DFT results

1. O vacancy with 2 Al in place of Hf and Zr beside it near the interface of orthorhombic Hf0.5Zr0.5O2(100) on amorphous SiO2, 0.3 Å beyond interface 1, inside orthorhombic Hf0.5Zr0.5O2: r2SCAN meta-GGA (remark: one site in one model; involves a charge at which the stack's own anions bond to each other; the same calculation in HSE06 missed its lab check) defect charge transition energy (+2/0) above the valence band edge of orthorhombic Hf0.5Zr0.5O2 0.72 eV
2. V_O–N pair near the orthorhombic Hf0.5Zr0.5O2(100)/amorphous Al2O3 heterointerface, at a depth of 0.7 Å in amorphous Al2O3 from interface 1: TASK (remark: one site in one model; the defect moves or rebonds away from this site; includes a wider rearrangement of the stack; the same calculation in HSE06 missed its lab check) defect charge transition energy (+2/+1) above the valence band edge of orthorhombic Hf0.5Zr0.5O2 1.16 eV, defect charge transition energy (+1/-1) above the valence band edge of orthorhombic Hf0.5Zr0.5O2 1.88 eV